| Compound | Symmetry | Theory | Density [g/cm³] | Energy above competing phases [meV/atom] | Cohesive energy [eV/atom] | States at Fermi level [per eV per atom] |
|---|---|---|---|---|---|---|
| La₅NiSe₄ | R3̄m, no. 166 | r2SCAN+rVV10 | 6.41 | 39 | 5.52 | 0.59 |